Crystal; Symmetry; Theory; Volume [Å³/atom]
tetragonal Zr₂CrNiIr₂Al₂; P4̄m2; r2SCAN meta-GGA; 16